First-principles data

Within r2SCAN+rVV10, monoclinic Ba₂Bi₂O₅(100) on top of tetragonal CaCrO₄(100) is found to have a work of separation of 0.642 J/m², a shortest distance across of 2.32 Å and an interface dipole of -0.634 eV.